Within GGA-PBEsol, carbon diffusion along the Σ=13 (431)[-111] symmetric tilt boundary of body-centred cubic Mo (remark: the same calculation in r2SCAN missed its lab check) is found to have a Q along [-111] (formation + migration) of 0.71 eV, a Q along [2-57] (formation + migration) of 1.85 eV, an activation energy in the easiest direction minus the bulk value of -0.63 eV and an activation energy in the easiest direction minus the bulk value, plus the segregation energy of -2.40 eV.
Within RPBE, B diffusion along the Σ7 (21-30)[0001] symmetric tilt grain boundary in hcp Ru (remark: the same calculation in r2SCAN missed its lab check) is found to have a Q along [0001] (formation + migration) of 1.06 eV, a Q along [4-510] (formation + migration) of 2.12 eV, an activation energy in the easiest direction minus the bulk value of -0.60 eV and an activation energy in the easiest direction minus the bulk value, plus the segregation energy of -2.36 eV.
Be diffusion along the Σ11 (113)[1-10] symmetric tilt grain boundary in fcc Rh was studied in r²SCAN (remark: this method missed its lab check), where its Q along [1-10] (formation + migration) equals 2.43 eV, its Q along [33-2] (formation + migration) equals 2.79 eV, its activation energy in the easiest direction minus the bulk value equals -0.58 eV and its activation energy in the easiest direction minus the bulk value, plus the segregation energy equals -0.79 eV.
Within GGA-PBEsol, F migration in bulk Ir (remark: the same calculation in r2SCAN missed its lab check) is found to have a Q = E_f + Em (E_f = 0 if no defect must form) of 3.27 eV.